First-principles data

compound; system; functional; nearest surface Co distance from adsorbate Si [Å]; nearest surface Co distance from adsorbate H [Å]; C–H bond length in the adsorbate [Å]; C–Si bond length in the adsorbate [Å]; longest Si-H bond length in the adsorbate [Å]
SiH3CH3 on the Co/Si-terminated (100) surface of CoSi at an initial PF3 coverage of 4.3 nm⁻²; 1.17 nm² cell; rev-vdW-DF2; 2.51; 1.55; 1.10; 1.88; 1.67